Simulation summary

r2SCANh, of the electrons alone, at long wavelengths run on rhombohedral N2ScY (R-3m) finished: refractive index anisotropy (Δn) = 0.011, refractive index = 2.952
r2SCANh, of the electrons alone, at long wavelengths run on La2ZnO4 (Pnma) finished: refractive index anisotropy (Δn) = 0.028, refractive index = 1.911
r2SCAN+U, of the electrons alone, at long wavelengths run on double perovskite Ba2MgMoO6 finished: refractive index anisotropy (Δn) = 0.000, refractive index = 2.120
HSEsol, of the electrons alone, at long wavelengths run on tetragonal SeTeZn2 (P-4m2) finished: refractive index anisotropy (Δn) = 0.001, refractive index = 2.619